DFT results

One impact of a neutral 50 eV Ar atom on adsorbate-free buckled-dimer Si(100)-p(2×2) surface (incident at 55° from the normal, on a line that passes 0.80 Å from Si at the top and 1.31 Å from Si 1.4 Å below the top, slab at 0 K) was studied in r²SCAN (remark: not checked against measurements; one trajectory, not a mean), where its reaction energy for initial slab + free projectile → relaxed slab + outgoing species at rest equals 5.68 eV.